DFT results

ScAlO3 perovskite (space group Pnma) by hybrid DFT (HSE06) → computed least direct gap 6.77 eV
YCoSi2 (space group Cmcm), (001) surface, no spin by DFT (r2SCAN) → work function 4.1 eV
RuTeSe (space group P213), (100) surface by r2SCAN+rVV10 → surface energy 1.2 J/m2
Hf2Bi (space group C2/m) by DFT (r2SCAN) → formation energy -0.2 eV/atom
MnFeAl4 (space group Cmmm) by DFT (r2SCAN) → formation energy -0.2 eV/atom
RbBeBr3 (space group C2/m) by r2SCAN+rVV10 → formation energy -1.5 eV/atom
Mg3ZnTe4(010) (space group Pmn2_1) by r2SCAN+rVV10 → surface energy 0.4 J/m2
Mg2InTaO6 (space group R3) by QSGW with the vertex → band gap by QSGW with the vertex 7.02 eV, least direct gap by QSGW with the vertex 7.12 eV
Pb3As2 (space group R-3m) by r2SCAN+rVV10 → bulk modulus 41 GPa
MgNiSiO4 (space group Imma), (001) surface by r2SCAN+U → surface energy 1.6 J/m2
K5GeAs3 (space group Pnma) by DFT (r2SCAN) → computed band gap 0.7 eV
In3PS3(0001) (space group P3m1) by r2SCAN+rVV10 → surface energy 0.2 J/m2
TiCrAs (space group P-62m) by DFT (r2SCAN) → magnetic moment 0.7 μB/atom
Zn8Ge8Sb15S (space group C2) by HSEsol → computed band gap 0.0 eV
Sc3MoN4 (space group I-43m) by DFT (r2SCAN) → bulk modulus 237 GPa
TiOF (space group P2_1/c) by DFT (r2SCAN) → density 4.00 g/cm³, energy above competing phases 11 meV/atom, cohesive energy 6.17 eV/atom, states at Fermi level 0.33 per eV per atom [experiment: TiOF (rutile, P42/mnm): density 4.22 g/cm³ (X-ray density, X-ray cell)]
TlThN (space group P4/nmm) by DFT (r2SCAN) → bulk modulus 61 GPa
Cu2MoO4 (space group P-1) by hybrid DFT (HSE06) → computed band gap 1.4 eV
Pd4Ge (space group P-1) by DFT (r2SCAN) → formation energy -0.3 eV/atom
SnGeO4 (space group P2_1/c) by DFT (r2SCAN) → volume 11 Å³/atom
BaSrCaSeO6 (space group F-43m) by DFT (r2SCAN) → magnetic moment 0.0 μB/atom
Al(SO4)(OH) (space group C2/c) by DFT (r2SCAN) → electronic permittivity by r2SCAN 2.59
scheelite LiLuF4 by hybrid DFT (HSE06) → computed band gap 10.1 eV [experiment: band gap 10.4 eV (scheelite, single crystal)]
Rb3Nb(O2)4 (space group I-42m) by DFT (r2SCAN) → share of the equilibrium shape on {001} 6.8 %
InSbSe (space group P2_1/m) by r2SCAN+rVV10 → shear modulus 12 GPa, Young's modulus 29 GPa
BiSbO4 (space group Pnna) by DFT (r2SCAN) → bulk modulus 125 GPa
Gd2Cu (space group I4/mmm) by DFT (r2SCAN) → mean energy of a set of vacancies 1.46 eV
PdPt31S32 (space group Immm), (110) surface by DFT (r2SCAN) (remark: may be polar) → surface energy 1.1 J/m2
Na3BN2 (space group P2_1/c) by r2SCAN+rVV10 → bulk modulus 53 GPa
Zr5N2(331) (space group C2/c) by DFT (r2SCAN) → surface energy 2.1 J/m2
Ba8Ta7TcO16N8(102) (space group P4mm) by DFT (r2SCAN) → surface energy 1.3 J/m2
LuScRh2(111) (space group Fm-3m) by DFT (r2SCAN) → surface energy 1.9 J/m2